Calculated properties

monoclinic sodium nickel platinum selenide (Na₄NiPtSe₄) [Cm]
functional: LC-ωPBE
computed band-gap energy: 6.5 eV

YScMn2CSi2 [Cm], (010) surface, 7.4 Å film
functional: PBEsol
computed band-gap energy: 0.0 eV

CsRb3Hg4 [P1]
functional: HSE12s+SOC
computed band-gap energy: 0.0 eV

orthorhombic intermetallic Ir₅Rh [Amm2], (110)-oriented surface, film thickness 4.6 Å
functional: HSE06
computed band-gap energy: 0.0 eV

orthorhombic Ta₂CN [Cmc2₁]
functional: HISS
computed band-gap energy: 0.0 eV

hexagonal intermetallic Y₆GaSn₂ [P-62m]
functional: HSE06
computed band-gap energy: 0.0 eV

tetragonal copper vanadium sulfide (Cu₂VS₄) [P-42m], isolated sheet, 2-layer
functional: r2SCAN
computed band-gap energy: 0.0 eV

Cs2Na2Tl2BiSb [Pm]
functional: HSE06
computed band-gap energy: 0.6 eV

monoclinic ordered MoS₁.₅Te₀.₅ [P2/m], isolated sheet, 1L
functional: HSE06+D3
computed band-gap energy: 2.0 eV

monoclinic intermetallic Sr₄IrPd [C2/c], (001)-oriented surface, film thickness 12.8 Å
functional: PBEsol
computed band-gap energy: 0.0 eV

trigonal intermetallic Ru₃CuAl₂ [P-3m1], (10-10)-oriented surface, film thickness 14.5 Å
functional: HSE06
computed band-gap energy: 0.0 eV

triclinic intermetallic Pd₂Au₄In₅Sn₃ [P1]
functional: PBEsol
computed band-gap energy: 0.0 eV

monoclinic HgZnSSe [Cc]
functional: HSE12s
computed band-gap energy: 1.4 eV

monoclinic hafnium titanium molybdenum nitride (HfTi₄MoN₆) [C2/m], (110)-oriented surface, film thickness 8.6 Å
functional: HSE06
computed band-gap energy: 0.0 eV

CdHgSSe [Pmn21], (100) surface, 8.5 Å film
functional: HSE06
computed band-gap energy: 2.0 eV

RuNi2Cu [R3m]
functional: r2SCAN
computed band-gap energy: 0.0 eV

tetragonal VY₂AsO₈ [I-4m2]
functional: LDA+U
computed band-gap energy: 3.6 eV

monoclinic ZnCu₂SiSe₃Te [Cm]
functional: PBEsol0
computed band-gap energy: 2.0 eV

orthorhombic intermetallic CaRhBi [Pnma], (100)-oriented surface, film thickness 14.6 Å
functional: HSE06
computed band-gap energy: 0.0 eV

monoclinic lithium barium gallium phosphide (LiBaGaP₂) [C2/m], (100)-oriented surface, film thickness 16.2 Å
functional: HSE06
computed band-gap energy: 1.1 eV

Mo3Co3Al2 [R32], (10-10) surface, 8.0 Å film
functional: r2SCAN+rVV10
computed band-gap energy: 0.0 eV

VMoRu [P4/nmm], (100) surface, 6.0 Å film
functional: r2SCAN
computed band-gap energy: 0.0 eV

tetragonal intermetallic MnNi₂Cu [I4/mmm]
functional: HSEsol
computed band-gap energy: 0.0 eV

trigonal intermetallic SrCaAu₂Zn₂ [P-3m1], (11-20)-oriented surface, film thickness 4.5 Å
functional: HSE06
computed band-gap energy: 0.0 eV

SrMgAl4 [P6/mmm], (10-10) surface, 16.1 Å film
functional: PBEsol
computed band-gap energy: 0.0 eV

trigonal intermetallic TiTaW [P3m1]
functional: HSE12s
computed band-gap energy: 0.0 eV

In5P3Sb2 [C2]
functional: r2SCAN+D3(BJ)
computed band-gap energy: 0.5 eV

orthorhombic calcium zinc oxide (Ca₂ZnO₃) [Immm], (100)-oriented surface, film thickness 9.7 Å
functional: HSE06
computed band-gap energy: 3.0 eV

NiAs-type MgSe [P6₃/mmc], (10-10)-oriented surface, film thickness 10.0 Å
functional: BEEF-vdW
computed band-gap energy: 2.0 eV
lab value: bulk MgSe (zinc blende, F-43m): band gap 4.05 eV (300 K)

Ru2CoAg [P3m1], (11-20) surface, 8.1 Å film
functional: PBEsol
computed band-gap energy: 0.0 eV

rhombohedral intermetallic Pt₂NiAg [R-3m], (11-20)-oriented surface, film thickness 5.5 Å
functional: HSE06
computed band-gap energy: 0.0 eV

tetragonal intermetallic W₅Mo₄ [I4/mmm]
functional: HSE06
computed band-gap energy: 0.0 eV